{"compound": "amorphous InGaZnO₄", "system": "Zn atom (with a share of the trapped electrons; neighbours O at 2.07, 2.09 and 2.11 Å; nearest metal Zn at 2.79 Å; 1.62 Å from the defect) at an O vacancy (charge 0; the missing O was bonded to 1 In and 3 Zn; nearest metals Zn at 1.6 Å, In at 1.7 Å, Zn at 1.8 Å, Zn at 2.8 Å and Zn at 3.3 Å)", "method": "LAK ΔSCF on r2SCAN geometries", "remark": "not checked against measurements; a learned potential made the glass; includes a lasting rearrangement of the glass", "core-level Zn 2p binding-energy shift (relative to its element's mean in the defect-free film) [eV]": 0.28}
{"compound": "amorphous In-Zn oxide (In:Zn = 1:3)", "system": "Zn atom (neighbours O at 1.93, 1.95, 1.97 and 2.16 Å; nearest metal Zn at 2.98 Å; 2.23 Å from the defect) at interstitial H (charge +1; as a hydroxyl; nearest metals Zn at 2.2 Å, Zn at 2.3 Å, In at 2.7 Å, In at 2.8 Å and Zn at 2.9 Å)", "method": "LAK ΔSCF on r2SCAN geometries", "remark": "not checked against measurements; a learned potential made the glass; without the cell's charged background, about 0.2 eV higher per unit of positive charge", "core-level Zn 2p binding-energy shift (relative to its element's mean in the defect-free film) [eV]": 0.14}
{"compound": "In-Ga-Zn oxide (amorphous, 2:2:1 metal atomic ratio)", "system": "Zn atom (neighbours O at 1.95, 1.96, 2.02 and 2.05 Å; nearest metal In at 3.05 Å), melt-quench model no. 8, without defects", "method": "r2SCAN ΔSCF", "remark": "not checked against measurements; a learned potential made the glass", "core-level Zn 2p binding-energy shift (relative to its element's mean in the defect-free film) [eV]": 0.42}
{"compound": "a-Ga-Zn-O (cation ratio Ga:Zn = 1:2)", "system": "Zn atom (neighbours O at 1.87, 1.93, 2.04 and 2.14 Å; nearest metal Ga at 2.83 Å; 2.54 Å from the defect) at an O vacancy (charge +2; the missing O was bonded to 1 Ga and 2 Zn; nearest metals Zn at 2.1 Å, Ga at 2.5 Å, Zn at 2.5 Å, Ga at 2.6 Å and Ga at 3.7 Å)", "method": "r2SCAN ΔSCF", "remark": "not checked against measurements; a learned potential made the glass; without the cell's charged background, about 0.2 eV higher per unit of positive charge", "core-level Zn 2p binding-energy shift (relative to its element's mean in the defect-free film) [eV]": 0.54}
{"compound": "amorphous In-Ga-Zn oxide (In:Ga:Zn = 1:3:2)", "system": "Zn atom (neighbours O at 2.01, 2.04, 2.10, 2.10 and 2.19 Å; nearest metal Zn at 3.01 Å), defect-free, quenched sample 5", "method": "HSE06 ΔSCF on r2SCAN geometries", "remark": "not checked against measurements; a learned potential made the glass", "core-level Zn 2p binding-energy shift (relative to its element's mean in the defect-free film) [eV]": -0.08}
{"compound": "In-Ga-Zn oxide (amorphous, 2:1:1 metal atomic ratio)", "system": "Zn atom (neighbours O at 1.91, 1.95 and 2.02 Å; H at 1.72 Å; nearest metal Zn at 2.98 Å; 1.72 Å from the defect) at an O vacancy holding two H (charge +2; as one H on metal and a hydroxyl; the missing O was bonded to 1 In, 1 Ga and 2 Zn; nearest metals In at 1.8 Å, Zn at 2.0 Å, Zn at 2.2 Å, Ga at 2.4 Å and Zn at 3.6 Å)", "method": "r2SCAN ΔSCF", "remark": "not checked against measurements; a learned potential made the glass; without the cell's charged background, about 0.2 eV higher per unit of positive charge", "core-level Zn 2p binding-energy shift (relative to its element's mean in the defect-free film) [eV]": 0.30}
{"compound": "wurtzite ZnO", "space_group": "P63mc", "system": "Na on Zn's site, charge -1, atom: Zn with 4 O at 1.91 to 1.99 Å, 3.2 Å from the defect", "method": "r2SCAN ΔSCF", "remark": "such values missed their lab check, which had only other elements", "core-level Zn 2p binding-energy shift (relative to the perfect crystal) [eV]": -0.53, "initial-state part of the Zn 2p shift (relative to the perfect crystal) [eV]": -0.51, "final-state (screening) part of the Zn 2p shift (relative to the perfect crystal) [eV]": -0.02}
{"compound": "In-Ga-Zn oxide (amorphous, 1:3:6 metal atomic ratio)", "system": "Zn atom (neighbours O at 1.88, 1.89 and 1.92 Å; nearest metal Ga at 3.00 Å; 2.76 Å from the defect) at an O vacancy (charge +2; the missing O was bonded to 1 In and 3 Zn; nearest metals Zn at 2.2 Å, In at 2.4 Å, Zn at 2.8 Å, Ga at 3.0 Å and Zn at 3.0 Å)", "method": "HSE06 ΔSCF on r2SCAN geometries", "remark": "not checked against measurements; a learned potential made the glass; without the cell's charged background, about 0.2 eV higher per unit of positive charge", "core-level Zn 2p binding-energy shift (relative to its element's mean in the defect-free film) [eV]": 0.64}